DFT results

Cs3TmY2Te6 in No. 12 / DFT-HSE06 (remark: 4f levels left out) / theoretical least direct gap: 2.59 eV / theoretical band gap with spin-orbit coupling: 1.65 eV / theoretical least direct gap with spin-orbit coupling: 2.45 eV
AsOF in No. 33 / DFT-HSE06 / theoretical band gap: 5.43 eV
NbVGe4 in C2/m / DFT-r2SCAN / elastic constant (C11): 323 GPa / elastic constant (C12): 80.5 GPa / elastic constant (C13): 49.5 GPa / elastic constant (C22): 237 GPa / elastic constant (C23): 118 GPa / elastic constant (C33): 272 GPa
CeNb6Cl18 in No. 148 / r²SCAN+U / volume: 27.1 Å³ per atom
Ba2Pt4CuIn3 in P-4m2 / DFT-r2SCAN / unscreened plasma energy of free electrons: 4.20 eV / least unscreened plasma energy over polarisations: 2.89 eV / lowest plasmon: 10.51 eV / plasmonic quality −ε1/ε2 at 633 nm: 0.44 / sunlight absorbed by an opaque piece: 39 % / daylight through a 10 nm film: 37 %
AgPd3Cl8 in No. 12 / DFT-HSE06 / theoretical band gap: 1.41 eV
Au3(AsF6)2F6 in No. 14 / r²SCAN+rVV10 / energy above hull: 0.0 meV/atom / cohesive energy: 3.18 eV/atom / density: 5.84 g/cm³ / formation energy with spin-orbit coupling: -1.737 eV/atom
ScGaCr2O6 in R3 / r²SCAN+U / gap slope with pressure: 11.7 meV/GPa / theoretical gap slope with log volume: -2.57 eV / theoretical least direct gap slope with log volume: -2.57 eV / log moment slope with log volume: 0.18 / hydrostatic bulk modulus: 220 GPa